Computed values

- Ba2ZrSnO6 (P4/mmm): GGA-PBEsol lowest optical phonon at the zone centre (negative if imaginary) 83.36 cm⁻¹, mean electronic relative permittivity 4.796, long-wavelength refractive index (mean over directions) 2.190, birefringence (extraordinary less ordinary index) 0.005
- InGa4P2Sb3 (R3m), at 4 GPa: r²SCAN lowest optical phonon at the zone centre (negative if imaginary) 33.46 cm⁻¹
- ZrWS2Te2 (P3m1), at 2 GPa: r2SCAN+rVV10 lowest optical phonon at the zone centre (negative if imaginary) 27.21 cm⁻¹
- TiSnO4 (I41md): r²SCAN lowest optical phonon at the zone centre (negative if imaginary) 79.15 cm⁻¹, mean electronic relative permittivity 5.363, long-wavelength refractive index (mean over directions) 2.316, birefringence (extraordinary less ordinary index) 0.152
- VNb2C2 (#71): HSE lowest optical phonon at the zone centre (negative if imaginary) 203.5 cm⁻¹
- Na2CdSnBr6 (R3): PET-MAD-S 1.6 (machine-learned potential) lowest optical phonon at the zone centre (negative if imaginary) 49.85 cm⁻¹
- Ge3SeTe2 (#156), (0001) biaxial strain, ε = -1.2%: GGA-PBEsol lowest optical phonon at the zone centre (negative if imaginary) 63.46 cm⁻¹
- Cu2GaBTe4 (#82), uniaxial strain ε = -1% along [100]: r²SCAN lowest optical phonon at the zone centre (negative if imaginary) 63.02 cm⁻¹
- Cd4SeTe3 (#123): LDA lowest optical phonon at the zone centre (negative if imaginary) 12.70 cm⁻¹
- LaBiRuAlO6 (R3): GGA-PBEsol lowest optical phonon at the zone centre (negative if imaginary) 112.0 cm⁻¹
- Bi2O2S (P-3m1): r²SCAN lowest optical phonon at the zone centre (negative if imaginary) 66.82 cm⁻¹
- Ba2LaTaO6 (R-3): r²SCAN lowest optical phonon at the zone centre (negative if imaginary) 32.25 cm⁻¹, mean electronic relative permittivity 4.312, long-wavelength refractive index (mean over directions) 2.076, birefringence (extraordinary less ordinary index) -0.026
- delafossite CuInO2, +3.6% shear deformation between [0001] and [1-100]: SOGGA lowest optical phonon at the zone centre (negative if imaginary) 123.2 cm⁻¹
- YTlSSe (P-6m2), -3.6% uniaxial strain along [0001]: PET-MAD-S 1.6 (machine-learned potential) lowest optical phonon at the zone centre (negative if imaginary) 35.87 cm⁻¹
- Y2OsAgC (P4/mmm): HSE lowest optical phonon at the zone centre (negative if imaginary) 48.64 cm⁻¹
- InAlPSb (Pmm2): r²SCAN lowest optical phonon at the zone centre (negative if imaginary) 35.54 cm⁻¹